formula; theory; remark; result
single Cs atom on free-standing graphene with a double vacancy in its 555-777 reconstruction; rev-vdW-DF2 on r²SCAN+rVV10 geometries; not checked against measurements; ΔE‡ for passage through the sheet, relative to the landing site 14.00 eV
one Si atom on free-standing monolayer 1H-MoS2 with two S vacancies, one in each face and as close as they can be; rev-vdW-DF2 on r²SCAN+rVV10 geometries; "r2SCAN+rVV10 missed the one such barrier measured; bonds of the sheet break open; only between two bound sites, not for getting free; assumes that the spin changes freely; partly strain, at r2SCAN+rVV10's lattice constant"; activation barrier for migration from the landing site through the 2D layer 2.75 eV
single V atom on freestanding GaSe monolayer with one Se vacancy in the top Se layer; RPBE on r²SCAN+rVV10 geometries; "not checked against measurements; a trap on the path costs more to leave; from below, a trap on the path costs more to leave; assumes that the spin changes freely; leaving the opening costs more"; "energy barrier for penetration through the sheet from above, measured from the landing site 1.16 eV; Ea for penetration of the sheet from below, from the landing site 0.35 eV"
one Se atom on unsupported monolayer graphene containing a six-atom ring vacancy with substitutional O at its 6 edge sites; r²SCAN+rVV10; "r2SCAN+rVV10 missed the one such barrier measured; the atom probably desorbs more easily than it passes; assumes that the spin changes freely"; activation barrier for migration from the landing site through the 2D layer 1.34 eV
single Cd atom on freestanding monolayer 1H-MoSe2 with one Mo and three adjacent Se atoms removed from the upper face; rev-vdW-DF2 on r²SCAN+rVV10 geometries; "not checked against measurements; leaving the opening costs more"; "energy barrier for penetration through the sheet from above, measured from the landing site 0.37 eV; Ea for penetration of the sheet from below, from the landing site 0.24 eV"
single H atom, free-standing graphene, 21.8° tilt grain boundary of 5- and 7-rings; HSE06-D3(BJ) on r²SCAN+rVV10 geometries; "r2SCAN+rVV10 missed the one such barrier measured; bonds of the sheet break open; the atom probably desorbs more easily than it passes; partly strain, at r2SCAN+rVV10's lattice constant"; activation barrier for migration from the landing site through the 2D layer 3.19 eV
free-standing 1H-MoS2 monolayer with one top-face S monovacancy and a single O atom on the sheet; RPBE-D3(0) on r²SCAN+rVV10 geometries; "r2SCAN+rVV10 missed the one such barrier measured; bonds of the sheet break open; the guest pulls one of the sheet's atoms from its place; assumes that the spin changes freely; partly strain, at r2SCAN+rVV10's lattice constant"; "penetration barrier from the landing site, approaching from above 6.14 eV; permeation barrier from below, referenced to the landing site 2.95 eV"
one Si atom on free-standing graphene with a six-atom hole (one ring); rev-vdW-DF2 on r²SCAN+rVV10 geometries; "r2SCAN+rVV10 missed the one such barrier measured; the top is no saddle, but the path's highest minimum; only between two bound sites, not for getting free; leaving the opening costs more; partly strain, at r2SCAN+rVV10's lattice constant"; activation barrier for migration from the landing site through the 2D layer 0.00 eV
one Sr atom on free-standing monolayer 1H-MoTe2 with O in place of one Te of the upper face; r²SCAN+rVV10; not checked against measurements; "energy barrier for penetration through the sheet from above, measured from the landing site 3.72 eV; Ea for penetration of the sheet from below, from the landing site 2.11 eV"
one Zn atom on free-standing monolayer 1H-WSe2 with a vacancy of one W and three of its Se neighbours (cut from the upper face); RPBE on r²SCAN+rVV10 geometries; "not checked against measurements; leaving the opening costs more"; "energy barrier for penetration through the sheet from above, measured from the landing site 0.32 eV; Ea for penetration of the sheet from below, from the landing site 0.14 eV"
one Cl atom on free-standing monolayer h-BN with a six-atom hole (one ring) whose 6 rim atoms each carry one H; r²SCAN+rVV10; r2SCAN+rVV10 missed the one such barrier measured; "activation barrier for migration from the landing site through the 2D layer 0.73 eV; transition-state energy ETS for penetration (isolated-atom reference) -0.03 eV; transition-state energy for passing through the sheet, relative to ½ Cl2 1.26 eV; ETS for crossing the sheet vs an adatom on the pristine sheet 0.61 eV"
one Br atom on free-standing monolayer h-BN with a four-atom hole (one B and its three neighbours); RPBE-D3(0) on r²SCAN+rVV10 geometries; "r2SCAN+rVV10 missed the one such barrier measured; bonds of the sheet break open; partly strain, at r2SCAN+rVV10's lattice constant"; "activation barrier for migration from the landing site through the 2D layer 1.86 eV; transition-state energy ETS for penetration (isolated-atom reference) 0.48 eV; transition-state energy for passing through the sheet, relative to ½ Br2 1.60 eV; ETS for crossing the sheet vs an adatom on the pristine sheet 0.96 eV"